Simulation summary

Formula & Case & Theory & Minimum bond length from adsorbed-species chlorine to surface silicon [Å] \\
\hline
atomic Cl adsorbed on Si-terminated MnP-type RhSi(011) (axes b < a < c) precovered with 4.4 PF3 per nm² & A = 1.58 nm² & rev-vdW-DF2 & 2.10 \\